Q: What does RPBE//rev-vdW-DF2 give for COOH adsorbed on the Mo(110) surface with 2.3 preadsorbed EtCp ligands per nm² (1.75 nm² cell) (remark: the same calculation in rev-vdW-DF2 missed its lab check on clean surfaces)?
A: The formation energy w.r.t. H2O(g) + CH4(g) + H2(g) is 2.16 eV.

Q: What does rev-vdW-DF2 give for Al(dmap)Cl adsorbed on Al-terminated NiAl(100) (dmap: 1-dimethylamino-2-propoxide) (remark: this method missed its lab check)?
A: The E_f relative to solid Al and gas-phase CH4, H2O, NH3, HCl and H2 molecules is -0.25 eV.

Q: What does r²SCAN give for interstitial H near the amorphous SiO2/β-Ga2O3(010) interface (1.6 Å into the amorphous SiO2 from interface 2, bonded to 1 O at charge +1, bonded to 1 Ga at charge -1, Fermi level at the VBM of β-Ga2O3, against H2 molecules) (remark: one site in one model; not checked against measurements)?
A: The ΔH_f (q = +1) is -2.91 eV.

Task: estimate the HISS result for a near-interface Si vacancy in Si4O5N2/Si(001) (3.4 Å into the Si from interface 1, at a site bonded to 4 Si, Fermi level at the VBM of Si, against Si) (remark: one site in one model; a nearby site is lower; a lower state of another sort isn't counted; a broken-symmetry spin state; not checked against measurements).
Answer: ΔH_f (q = 0) 4.64 eV

Q: What does r²SCAN+rVV10//rev-vdW-DF2 give for CH3CCCCH2 adsorbed on Al/Rh-terminated RhAl(110) precovered with 4.9 AlCl per nm² (1.01 nm² cell) (remark: the same calculation in rev-vdW-DF2 missed its lab check on clean surfaces; an adsorbed state may be short-lived)?
A: The formation energy referenced to gas-phase CH4 and H2 is 7.26 eV and the ΔΔE_ads vs. clean surface (positive = weaker binding) is 0.84 eV.

Task: estimate the r²SCAN result for interstitial Cl in non-crystalline Ga-Zn oxide of metal ratio Ga:Zn = 1:2 (at a site where it rests at charge -1 as a chloride ion, with Cl bonded to Zn at 2.31 Å, Zn at 2.33 Å, Fermi level at the conduction band minimum, against ½Cl2) (remark: a learned potential made the glass; not checked against measurements; one site in one model; includes a lasting rearrangement of the glass).
Answer: charged-state formation energy (q = -1) -2.07 eV

Q: What does HSE06 give for O_i in a-In-Ga-Zn-O (In:Ga:Zn = 1:2:1) (at a site where it rests at charge 0 as a peroxide ion, with O bonded to In at 2.11 Å, In at 2.21 Å, and O bonded to Zn at 2.03 Å, Zn at 2.21 Å, In at 2.25 Å, Fermi level at the conduction band minimum, against ½O2) (remark: a learned potential made the glass; not checked against measurements, and a related check on crystals missed; a single hole may be bound too weakly; one site in one model)?
A: The charged-state formation energy (q = -1) is 0.46 eV.

Task: estimate the r²SCAN+rVV10//rev-vdW-DF2 result for cyclo[CCH2CH2CHCHCH2CH2CH] adsorbed on Ir(111) precovered with 3.7 N per nm² (1.61 nm² cell) (remark: the same calculation in rev-vdW-DF2 missed its lab check on clean surfaces).
Answer: formation energy referenced to gas-phase CH4 and H2 7.16 eV

Q: What does rev-vdW-DF2 give for Me-amd adsorbed on Ru(10-15) precovered with 11.8 O per nm² (1.35 nm² cell, Me-amd: N,N'-dimethylacetamidinate) (remark: this method missed its lab check on clean surfaces; the search may have missed a lower arrangement of the layer)?
A: The formation energy w.r.t. CH4(g) + NH3(g) + H2(g) is 2.68 eV and the ΔΔE_ads vs. clean surface (positive = weaker binding) is 0.76 eV.

Task: estimate the r²SCAN result for O interstitial adjacent to the Ga-terminated GaAs(001)/Al2O3 interface (0.5 Å into the GaAs from interface 2, the lower cation-terminated (001) face of GaAs against Al2O3, bonded to 1 As + 1 Ga at charge 0, bonded to 1 Al + 2 Ga at charge -2, Fermi level at the VBM of GaAs, against O2 molecules) (remark: one site in one model; not checked against measurements).
Answer: ΔH_f (q = 0) -1.40 eV

Q: What does HISS give for O interstitial near the amorphous Al2O3/amorphous SiO2 interface (0.7 Å into the amorphous SiO2 from interface 2, bonded to 1 Al + 1 Si at charge +1, bonded to 1 Al + 1 Si at charge -2, Fermi level at the VBM of amorphous Al2O3, against O2 molecules) (remark: one site in one model; not checked against measurements)?
A: The ΔH_f (q = 0) is 1.30 eV.

Task: estimate the r²SCAN result for H interstitial near the amorphous Al2O3/amorphous InGa3Zn2O8 interface (6.4 Å into the amorphous InGa3Zn2O8 from interface 1, bonded to 1 O at charge +1, bonded to 2 Zn at charge -1, Fermi level at the VBM of amorphous InGa3Zn2O8, against H2 molecules) (remark: one site in one model; its depth differs with its charge; not checked against measurements).
Answer: ΔH_f (q = -1) 2.66 eV

Q: What does HSE06 give for near-interface Zn_Hf in an a-HfO2/a-InGa3Zn2O8 stack (1.3 Å into the amorphous HfO2 from interface 2, at a site bonded to 6 O, Fermi level at the VBM of amorphous InGa3Zn2O8, against hcp Zn and hcp Hf) (remark: one site in one model; a broken-symmetry spin state; a hybrid's energy for a metal is a doubtful reference; not checked against measurements)?
A: The ΔH_f (q = +1) is 9.21 eV.

Q: What does RPBE//rev-vdW-DF2 give for SiHCl2 adsorbed on a Co/Si-terminated CoSi(100) slab already carrying 0.6 iPr-dad per nm² (1.56 nm² cell, iPr-dad: 1,4-diisopropyl-1,4-diazabutadiene) (remark: the same calculation in rev-vdW-DF2 missed its lab check on clean surfaces)?
A: The formation energy w.r.t. HCl(g) + SiH4(g) + H2(g) is -1.91 eV.

Q: What does HISS give for near-interface N_O in an a-HfO2/a-In3GaZn2O8 stack (6.4 Å into the amorphous In3GaZn2O8 from interface 1, at a site bonded to 1 Ga + 2 In + 1 Zn, Fermi level at the VBM of amorphous In3GaZn2O8, against N2 molecules and O2 molecules) (remark: one site in one model; includes a wider rearrangement of the stack; not checked against measurements)?
A: The ΔH_f (q = +3) is -1.52 eV, the ΔH_f (q = +2) is 0.06 eV and the ΔH_f (q = +1) is 3.10 eV.

Task: estimate the r²SCAN+rVV10//rev-vdW-DF2 result for atomic C adsorbed on Al/Cu-terminated θ-CuAl2(101) (remark: the same calculation in rev-vdW-DF2 missed its lab check; the surface itself rearranges).
Answer: formation energy referenced to gas-phase CH4 and H2 2.41 eV

Task: estimate the HSE06 (relaxed in HSE06) result for oxygen vacancy (V_O) in amorphous indium tungsten oxide with In:W = 5:1 (mean over sites, Fermi level at the conduction band minimum, against ½O2) (remark: a learned potential made the glass; not checked against measurements; single trapped electrons weren't searched, and may be lower in hybrids; at some sites another trap is over 1 eV lower).
Answer: charged-state formation energy (q = 0) 3.51 eV

Q: What does HSE06 give for Cl_O in amorphous Ga-Zn oxide (Ga:Zn = 5:1) (at an O site originally bonded to Ga at 1.85 Å, Ga at 1.85 Å, Ga at 1.89 Å, Fermi level at the conduction band minimum, against ½Cl2 and ½O2) (remark: a learned potential made the glass; not checked against measurements; one site in one model; the ion has left its site, so it's more like an interstitial near a neutral vacancy)?
A: The charged-state formation energy (q = -1) is 3.17 eV.

Task: estimate the r²SCAN+rVV10 result for the S_O substitutional defect near the interface of amorphous SiO2 on 1L MoS2 (4.1 Å into the amorphous SiO2 from interface 2, at a site bonded to 2 Si, Fermi level at the VBM of monolayer MoS2, against orthorhombic S8 and O2 molecules) (remark: one site in one model; not checked against measurements).
Answer: ΔH_f (q = 0) 3.34 eV

Task: estimate the r²SCAN result for interstitial hydrogen near the interfaces of SiO2 with the two polar faces of Al0.25Ga0.75N (2.6 Å into the Al0.25Ga0.75N from interface 2, the N face, (000-1), of Al0.25Ga0.75N against SiO2, bonded to 1 N at charge +1, bonded to 3 Al at charge -1, Fermi level at the VBM of Al0.25Ga0.75N, against H2 molecules) (remark: one site in one model; its depth differs with its charge; not checked against measurements).
Answer: ΔH_f (q = -1) 4.00 eV

Q: What does r²SCAN give for N on O's site near the interface of amorphous Al2O3 on amorphous InGaZn4O7 (1.0 Å into the amorphous InGaZn4O7 from interface 1, at a site bonded to 1 Al + 2 Ga + 1 Zn, Fermi level at the VBM of amorphous InGaZn4O7, against N2 molecules and O2 molecules) (remark: one site in one model; not checked against measurements)?
A: The ΔH_f (q = 0) is 4.24 eV and the ΔH_f (q = -1) is 4.79 eV.

Q: What does optB88-vdW//rev-vdW-DF2 give for CH2NH2 adsorbed on Si-terminated Mo5Si3(110) (remark: the same calculation in rev-vdW-DF2 missed its lab check)?
A: The formation energy w.r.t. CH4(g) + NH3(g) + H2(g) is 0.28 eV.

Task: estimate the optB88-vdW//rev-vdW-DF2 result for Hf(CH3O)(MeCp)2(NH3) adsorbed on Hf/N-terminated HfN(100) (remark: the same calculation in rev-vdW-DF2 missed its lab check).
Answer: formation energy w.r.t. Hf(s) + CH4(g) + H2O(g) + NH3(g) + H2(g) 8.05 eV

Q: What does RPBE//rev-vdW-DF2 give for adsorbed CH3C(CH2)NCH on Ni–Si-terminated NiSi(010) (lattice constants ordered b < a < c) (remark: the same calculation in rev-vdW-DF2 missed its lab check)?
A: The formation energy w.r.t. CH4(g) + NH3(g) + H2(g) is 4.88 eV.

Q: What does HSE06 give for near-interface As_Ga in the Al2O3/As-terminated In0.5Ga0.5As(001) system (5.4 Å into the In0.5Ga0.5As from interface 2, the lower As-terminated (001) face of In0.5Ga0.5As against Al2O3, at a site bonded to 4 As, Fermi level at the VBM of In0.5Ga0.5As, against grey As and α-Ga) (remark: one site in one model; not converged with the cell's size; a hybrid's energy for a metal is a doubtful reference; not checked against measurements)?
A: The ΔH_f (q = -2) is 3.84 eV.

Q: What does r²SCAN give for interstitial O in amorphous InGaZnO4 of low density (5.53 g/cm³) (at a site where it rests at charge 0 as a peroxide ion, with O bonded to Zn at 1.89 Å, In at 2.10 Å, and O bonded to Ga at 1.88 Å, Zn at 2.13 Å, Fermi level at the conduction band minimum, against ½O2) (remark: a learned potential made the glass; not checked against measurements, and a related check on crystals missed; one site in one model)?
A: The charged-state formation energy (q = -2) is -0.92 eV.

Task: estimate the r²SCAN result for V_O near the a-La2O3/a-SiO2 interface (6.1 Å into the amorphous La2O3 from interface 1, at a site bonded to 4 La, Fermi level at the VBM of amorphous La2O3, against O2 molecules) (remark: one site in one model; a nearby site is lower; a lower state of another sort isn't counted; a lower structure may be missing; not checked against measurements).
Answer: ΔH_f (q = +2) 0.36 eV

Task: estimate the r²SCAN+rVV10//rev-vdW-DF2 result for Co(PF3) adsorbed on CoSi2(110) exposing both Co and Si atoms (remark: the same calculation in rev-vdW-DF2 missed its lab check).
Answer: reaction energy to form it from solid cobalt and gaseous HF, PH3 and H2 -4.14 eV

Task: estimate the rev-vdW-DF2 result for SiH2Cl on Si-terminated NbSi2(10-12) with 6.5 Br atoms per nm² preadsorbed (1.53 nm² cell) (remark: this method missed its lab check on clean surfaces; the surface itself rearranges).
Answer: formation energy w.r.t. SiH4(g) + HCl(g) + H2(g) -0.83 eV and ΔΔE_ads vs. clean surface (positive = weaker binding) 0.95 eV

Task: estimate the optB88-vdW//rev-vdW-DF2 result for AlH adsorbed on Al-terminated D023-ZrAl3(110) (remark: the same calculation in rev-vdW-DF2 missed its lab check).
Answer: E_form (ref. Al(s), H2(g)) -0.09 eV

Q: What does rev-vdW-DF2 give for OH adsorbed on Rh(211) precovered with 1.7 hfac per nm² (1.78 nm² cell, hfac: hexafluoroacetylacetonate) (remark: this method missed its lab check on clean surfaces; the layer has a lower arrangement that the search missed; the search may have missed a lower arrangement of the layer)?
A: The formation energy referenced to gas-phase H2O and H2 is -0.60 eV.

Q: What does r²SCAN+rVV10 give for the Mo_Al substitutional defect near the interface of amorphous Al2O3 on 1L MoS2 (2.3 Å into the amorphous Al2O3 from interface 1, at a site bonded to 4 O, Fermi level at the VBM of monolayer MoS2, against bcc Mo and fcc Al) (remark: one site in one model; not checked against measurements)?
A: The ΔH_f (q = +1) is 3.66 eV and the ΔH_f (q = 0) is 5.82 eV.